a-InGaZnO4 (low density, 4.75 g/cc), In atom (bonded to 5 O; 2.83 Å from the defect) at interstitial H (charge +1; as a hydroxyl; nearest metals Ga at 2.5 Å, In at 2.8 Å, In at 2.9 Å, In at 3.0 Å and In at 3.0 Å) | LAK on r2SCAN geometries (remark: such values missed their lab check, which had only other elements; a learned potential made the glass; includes a lasting rearrangement of the glass) | C_Q(¹¹⁵In): 434 MHz